Al2(HPO3)3·4H2O in P21
functional: r2SCAN meta-GGA
avg. Bader charge (Al): 2.63 e
avg. Bader charge (H): 0.31 e
avg. Bader charge (P): 3.71 e
avg. Bader charge (O): -1.52 e

PaIO6 in R-3
functional: r2SCAN meta-GGA
avg. Bader charge (Pa): 3.13 e
avg. Bader charge (I): 3.79 e
avg. Bader charge (O): -1.15 e

MgCrZn4 in F-43m
functional: r2SCAN meta-GGA
avg. Bader charge (Mg): 1.60 e
avg. Bader charge (Cr): 0.36 e
avg. Bader charge (Zn): -0.49 e

C4H16Fe3N4Se4 in C2/c
functional: r²SCAN+rVV10
avg. Bader charge (N): -1.16 e
avg. Bader charge (H): 0.22 e
avg. Bader charge (Fe): 1.08 e
avg. Bader charge (C): 0.33 e
avg. Bader charge (Se): -0.84 e

Y2CuAu4Al3 in P-4m2
functional: r2SCAN meta-GGA
avg. Bader charge (Y): 1.80 e
avg. Bader charge (Cu): -0.03 e
avg. Bader charge (Au): -2.16 e
avg. Bader charge (Al): 1.69 e

HfRhCu2 in I4/mmm
functional: r2SCAN meta-GGA
avg. Bader charge (Hf): 1.67 e
avg. Bader charge (Rh): -1.06 e
avg. Bader charge (Cu): -0.31 e

Mg8Cu in I4/mmm
functional: r2SCAN meta-GGA
avg. Bader charge (Mg): 0.37 e
avg. Bader charge (Cu): -2.86 e

Y3MnPt12 in P4/mmm
functional: r2SCAN meta-GGA
avg. Bader charge (Y): 1.80 e
avg. Bader charge (Mn): 1.12 e
avg. Bader charge (Pt): -0.54 e

Ta3V in Cmcm
functional: r2SCAN meta-GGA
avg. Bader charge (Ta): -0.13 e
avg. Bader charge (V): 0.38 e

NaBa5Pd2 in Immm
functional: r2SCAN meta-GGA
avg. Bader charge (Na): -0.28 e
avg. Bader charge (Ba): 0.78 e
avg. Bader charge (Pd): -1.82 e

C30H18O6 in P-1
functional: r²SCAN+rVV10
avg. Bader charge (C): 0.17 e
avg. Bader charge (H): 0.10 e
avg. Bader charge (O): -1.15 e

Y4MgFe in C2/m
functional: r2SCAN meta-GGA
avg. Bader charge (Y): 0.83 e
avg. Bader charge (Mg): -1.17 e
avg. Bader charge (Fe): -2.13 e

ZnAl5 in P4/mmm
functional: r2SCAN meta-GGA
avg. Bader charge (Zn): -0.52 e
avg. Bader charge (Al): 0.10 e

NiRu2Pt2 in I4/mmm
functional: r2SCAN meta-GGA
avg. Bader charge (Ni): 0.42 e
avg. Bader charge (Ru): 0.20 e
avg. Bader charge (Pt): -0.41 e

CaSnSe2 in P4/mmm
functional: r²SCAN+rVV10
avg. Bader charge (Ca): 1.51 e
avg. Bader charge (Sn): 0.90 e
avg. Bader charge (Se): -1.20 e

SrSO4 in Cmcm
functional: r2SCAN meta-GGA
avg. Bader charge (Sr): 1.72 e
avg. Bader charge (S): 4.09 e
avg. Bader charge (O): -1.45 e